Calculated properties

| Compound | Space group | Case | Functional | Remark | Result | expt. |
|---|---|---|---|---|---|---|
| AlFeLa₂O₆ | Fm3̄m, No. 225 | P = 12 GPa | PBE+U | - | largest on-site spin moment 4.306 μ_B | - |
| Al₄GaNiMn₂ | Pmmm, No. 47 | - | PBE | - | E_form -0.24 eV atom⁻¹ | - |
| Al₄Ga₄As₇Sb | Pm, No. 6 | [001] axis strained by -3%, remaining dimensions unchanged | GFN1-xTB (tight binding) | - | energy relative to the unstrained structure 6.456 meV/atom; uniaxial stress σ (positive in tension) -3.162 GPa | - |
| chalcopyrite SnCdAs₂ | I4̄2d, No. 122 | - | PET-OMat-S (machine-learned potential) | - | E_form -0.12 eV atom⁻¹ | formation enthalpy -60.7 kJ/mol |
| GeS | - | sheet, -0.75% biaxial strain in its plane | PBE+D3(BJ) | - | VBM depth below vacuum 4.72 eV | - |
| Fe₂Mn | C2/m, No. 12 | biaxially strained by -0.75% in the (001) plane | PBEsol | - | density of electronic states g(E) within roughly 0.4 eV on either side of the Fermi level 1.156 states/eV per atom; largest on-site spin moment 1.408 μ_B; mean biaxial stress (tension positive) -4.158 GPa | - |
| FePt2Ni | Pmmm | +1.2% uniaxial strain along [001] | MACE-MPA-0 (machine-learned potential) | - | average volume per atom 13.8 Å^3/atom | - |
| GeSe | - | 2D sheet, +1.2% uniaxial strain along the shortest lattice vector | HSEsol | - | VBM depth below vacuum 4.62 eV | - |
| AuPd | R3̄m, No. 166 | biaxially strained by +2.4% in the (101̄0) plane | PBEsol | - | average volume per atom 16.0 Å^3/atom | - |
| MoReS₂Se₂ | Pm, No. 6 | - | optB86b-vdW | doubtful: it includes the strain energy of another functional's geometry | E_form -0.58 eV atom⁻¹ | - |
| Ni₄ZrCe | F4̄3m, No. 216 | - | LDA | - | average volume per atom 13.7 Å^3/atom | - |
| PbGe4Se2Te3 | Cm | - | PET-MAD-S 1.6 (machine-learned potential) | - | lowest zone-centre optic mode frequency (negative when imaginary) 39.55 1/cm | - |
| Pb₂Cs₂Cl₃Br₃ | P4mm, No. 99 | - | PET-OMAD-S (machine-learned potential) | - | average volume per atom 38.4 Å^3/atom | - |
| PtMoS₄ | P3̄m1, No. 164 | - | PBE+D3(BJ) | - | density of electronic states g(E) within roughly 0.4 eV on either side of the Fermi level 0.349 states/eV per atom | - |
| rutile SnO₂ | - | strained +2.25% in shear between [100] and [001] | GW (G₀W₀@PBE) | - | calculated bandgap 1.73 eV | SnO2 (P42/mnm): band gap 3.7 eV (n-type) |
| ZrAl₂CaO₆ | Imm2, No. 44 | - | PBEsol | - | density ρ 4.711 g/cm3; mean NN distance 1.936 Å; lattice parameter a 5.202 Å; b-axis length 7.399 Å; unit-cell parameter c 5.151 Å; mean Ca-site bond distance (CN = 12) 2.632 Å | - |